| Formula | Space group | System | Theory | Remark | Total magnetic moment per atom [Bohr magnetons per atom] |
|---|---|---|---|---|---|
| L21 VNi2Sn | - | - | GGA-PBE | - | 0.16 |
| BaCo2As2(101) | I4/mmm, no. 139 | 11.0 Å slab | GGA-PBEsol | doubtful | 0.00 |
| MnSe | - | (001) slab, t ≈ 8 Å, outermost Mn atoms replaced with Zn | DFT-LDA | - | 0.69 |
| CuAl2-type CrSb2(101) | - | 4.3 Å slab | DFT-LDA | - | 1.24 |
| Co2Pd | Immm | - | vdW-DF | - | 1.25 |
| Co | Fm-3m | (111) surface, 10.0 Å film | WC | - | 1.68 |
| ordered CrBr1.5Cl1.5 | - | 2D form | PBE+rVV10L+U | - | 0.75 |
| HfWFe2(110) | P4/mmm, no. 123 | 8.5 Å slab | RPBE | doubtful | 0.13 |
| CrMn2Se3(100) | Immm, no. 71 | 5.6 Å slab | GGA-PBEsol | - | 2.07 |
| LuFeGaO4 | Cm, no. 8 | - | vdW-DF | - | 0.58 |
| ilmenite-type CoTiO3 | - | - | PBE+rVV10L | - | 0.60 |
| Zr2VCoH6(010) | Amm2, no. 38 | 7.2 Å slab | GGA-PBE | - | 0.13 |
| TiTaO4 | I4_1md, no. 109 | - | GGA-PBEsol | - | 0.13 |
| MnFeCo2P2 | Pmn2_1, no. 31 | - | r2SCAN meta-GGA | - | 0.88 |
| TiRuO4 | Cmmm, no. 65 | - | r2SCAN meta-GGA | - | 0.33 |
| α-MnTe(11-20) | - | 6.3 Å slab | DFT-LDA | not the ground state | 2.02 |